Computed values

Crystal & Symmetry & Case & Functional & Remark & Result \\
\hline
rutile SnO2 & - & point defect In_Sn, charge +1, spin 1, about C2v symmetry, nucleus: O with 2 Sn at 2.17 to 2.18 Å and 1 In at 2.31 Å, with the most spin, mean of 2 alike & DFT-HSE06 & - & principal ¹⁷O hyperfine value (smallest in size) 39.8 MHz; principal ¹⁷O hyperfine value (middle in size) 40.5 MHz; principal ¹⁷O hyperfine value (largest in size) -158 MHz; core-polarization part of the isotropic ¹⁷O hyperfine coupling 56.8 MHz \\
hydroxylated monoclinic ZrO2(-111), with 4.5 bridging OH per nm² & - & surface Zr atom (bonded to 6 O, and to Br of the adsorbate; 1.6 Å below the adsorbate-free surface's top heavy atom) beside intact adsorbed HBr, coverage 0.75 per nm² & r2SCAN ΔSCF on r2SCAN+rVV10 geometries & its lab check passed, but had no case like this; its calibration, in a metal, may not carry over; at best metastable, as a reacted form is lower; less sure for a transition metal in a compound & core-level Zr 3d5/2 binding energy (from the vacuum level of the adsorbate-free surface, calibrated to one measured line) 185.89 eV \\
SiO2 on relaxed Si0.25Ge0.75(001) & - & Ge atom (bonded to 1 Si at 2.50 Å and 2 Ge at 2.54 to 2.56 Å; 0.0 Å from the defect's centre; 0.1 Å into the Si0.25Ge0.75 from the interface) at a Ge dangling bond (backed by two Ge and one Si) (charge -1; 0.1 Å into the Si0.25Ge0.75 from the interface) in a stack & DFT-HSE06 & one small model of the interface; the alloy is an ordered stand-in & intrinsic-atomic-orbital (IAO) charge of Ge (ground state) -0.24 e \\
the gas-phase dissociative ionization e⁻ + GeMe2(tBu) → GeMe2⁺ + tBu + 2 e⁻ & - & - & CCSD(T)//ωB97X-D3(BJ) & not checked against measurements & thermochemical threshold energy at 0 K 9.76 eV \\
Rh(CH2CHCH2)(CO)2* on Al/Rh-terminated RhAl(110) precovered with 15.8 Al*/nm² & - & slab cell with a surface area of 1.01 nm² & optB88-vdW//rev-vdW-DF2 & the same calculation in rev-vdW-DF2 missed its lab check on clean surfaces; the surface itself rearranges; it binds differently on the clean surface & change in adsorption energy from the clean surface (positive if weaker) 0.62 eV \\
clean Ti(0001) & - & C atom (in C6H5CoO; bonded to H, 2 C and Co; one of 4 alike) of the adsorbed product of the step CoCp(CO)2 → Co(C5H5)(CO)* + CO*, areal coverage of 0.84 per square nanometer & PBEsol ΔSCF on r2SCAN+rVV10 geometries & not checked against measurements; the product may have lower forms & core-level C 1s binding-energy shift (relative to C bonded to H, 2 C and Co in gaseous CoCp(CO)2, after adding the adsorbate-free surface's work function) -1.92 eV \\
reaction SiH3N(CH3)2* → N(CH3)2* + SiH3* on Si-terminated TaSi2(10-12) precovered with 3.9 N(CH3)2 per nm² & - & slab cell with a surface area of 1.53 nm² & r2SCAN+rVV10//rev-vdW-DF2 & the same calculation in rev-vdW-DF2 missed its lab check on clean surfaces' barriers; the barrier may be far too high, as the path may not begin at the reactant's lowest pose; the layer rearranges into a higher form than its reference, and a lower one may exist; a lower path, on which other bonds change too, may exist; it binds differently on the clean surface & energy of the transition state less that on the clean surface, both relative to the gas 2.21 eV \\
β-Si3N4(10-10) covered with NH2 (4.5 nm⁻²) and NH (4.5 nm⁻²) & - & band of the rock of CH3 bonded to Si (mixed with the antisymmetric Si-C stretch of CH3 bonded to Si; motion of the slab's own bonds; the 3rd highest in wavenumber of 3 such; 2 modes per cell) at the reacting site after the step N-H* + SiMe3(NMe2) → N-SiMe3* + HNMe2, 1.3 nm² per periodic cell & HSE06-D3(BJ) & not checked against measurements; the product may have lower forms; less sure, as it couples to atoms that were held & infrared intensity (per cell, field normal to the surface) 1.1 km/mol \\
ferroelectric orthorhombic HfO2 & - & point defect Sc_Hf, charge +1, spin 1, about C1 symmetry, nucleus: O with 1 Sc at 2.15 Å and 2 Hf at 2.23 to 2.25 Å, with the most spin, mean of 2 alike & PBEsol on HSE06 geometries & a lower, rearranged state exists; the electron may be partly the host's own & isotropic ¹⁷O hyperfine coupling a -11.1 MHz; axial ¹⁷O hyperfine coupling b (A∥ = a + 2b) -39.7 MHz; quadrupole coupling eQVzz/h of ¹⁷O -8.00 MHz; net spin on the atom (in its Voronoi cell) 0.554 electrons \\
O vacancy defect near the Si(001)–nitrided SiO2 interface & - & d = 5.4 Å into a-SiO2 from interface 1, 2 Si nearest neighbors, E_F − E_V(Si) = 0, O2-molecule chemical potential & DFT-r2SCAN & one site in one model; not checked against measurements & formation energy (charge 0) 5.22 eV \\
bulk crystalline Y2O3 & Ia-3 & etch reaction 1/2 Y2O3(s) + 3 CH3OH(g) → Y(OCH3)3(g) + 1.5 H2O(g) & HSE06-D3(BJ)//r2SCAN+rVV10 & only r2SCAN+rVV10 has a lab check's verdict & overall reaction energy per atom removed 2.97 eV \\
decomposition of adsorbed SiClN(CH3)2 to adsorbed SiN(CH3)2 and adsorbed Cl on silicon-terminated HfSi(210) (indexed with b < c < a) & - & - & optB88-vdW//rev-vdW-DF2 & the same calculation in rev-vdW-DF2 missed its lab check & activation barrier from the adsorbed reactant 0.07 eV \\
B2 Nb1 & No. 191 & point defect F_i, in 1 bar HF + 1 bar H2, provided no compound precipitates & RPBE on rescaled r2SCAN geometries & not checked against measurements; the real crystal is probably full of vacancies, unlike this ideal one & log10 of the solubility in F atoms per host atom (100 °C) -92.1; log10 of the solubility in F atoms per host atom (400 °C) -53.3; log10 of the solubility in F atoms per host atom (800 °C) -35.2 \\
one additional O atom incorporated in an amorphous Mo2C matrix & - & most stable position in a single cell, molybdenum neighbors at 2.05, 2.06, 2.10 and 2.11 Å & DFT-r2SCAN & a most stable site has a host atom moved to another place, and a lower one may have been missed; a learned potential made the glass & vibrational frequency of O in the fixed host (lowest of three modes) 400 cm⁻¹; vibrational frequency of O in the fixed host (middle of three modes) 418 cm⁻¹; vibrational frequency of O in the fixed host (highest of three modes) 581 cm⁻¹ \\
(In, Sb) co-doped anatase TiO2 (1 In_Ti + 1 Sb_Ti in 16 f.u.) & - & lowest-energy configuration located, no residual stress, space group Pm, ideal anatase a ≤ b, single domain, 0 K, constant-strain (clamped) conditions & DFT (LDA) & the same calculation in r2SCAN+rVV10 missed its lab check; a very soft mode makes the permittivity uncertain along one axis; functionals disagree on whether it's polar; the cell is polar, so this may be a frozen ferroelectric's response & mean static permittivity 68.3; static permittivity along a 131; static permittivity along b 49.5; static permittivity along c 23.8 \\
amorphous In3GaZn2O8 with an amorphous Al2O3 overlayer & - & Ga atom (bonded to 5 O at 1.85 to 2.14 Å; 3.0 Å from the defect's centre; 6.2 Å into the amorphous In3GaZn2O8 from the interface) at an O vacancy (charge +2; 6.8 Å into the amorphous In3GaZn2O8 from the interface) in a stack & PBEsol ΔSCF on HSE06 geometries & atoms' shifts narrowly missed their lab check; one small model of the interface; includes a wider rearrangement of the stack; an unsure alignment & core-level Ga 2p binding-energy shift (relative to the same atom without the defect) 0.00 eV; initial-state part of the Ga 2p shift (relative to the same atom without the defect) 0.00 eV; final-state (screening) part of the Ga 2p shift (relative to the same atom without the defect) 0.00 eV \\